DFT results

## PbMoO4 [I41/amd], (301) surface
DFT (r2SCAN) results
surface energy σ: 0.27 J m-2

## Ta₇HfSbTeO₂₅ (104) surface [Amm2]
DFT (r2SCAN) results
remark: may be polar
surface energy σ: 0.99 J m-2

## Ir2Pt6BeSi3 [P-4m2], (110) surface
DFT (r2SCAN) results
surface energy σ: 2.18 J m-2

## Zr₃B₄N (011̄8) surface [R3̄m]
DFT (PBEsol) results
surface energy σ: 2.48 J m-2